First-principles data

With DFT-HSE06, we obtain for substitutional Cr on the Si site in beta-Si3N4 (charge +1, spin 1/2, about Cs symmetry, nucleus: N with 2 Si at 1.76 Å and 1 Cr at 1.79 Å, 1.79 Å from the atom with the most spin) a nitrogen-14 hyperfine interaction tensor eigenvalue closest to zero of 1.72 MHz, a ¹⁴N principal hyperfine coupling constant (middle by magnitude) of -7.47 MHz, a ¹⁴N hyperfine A-tensor eigenvalue with the largest absolute value of -8.96 MHz and a core-polarization contribution to the ¹⁴N isotropic hyperfine coupling constant of -1.37 MHz.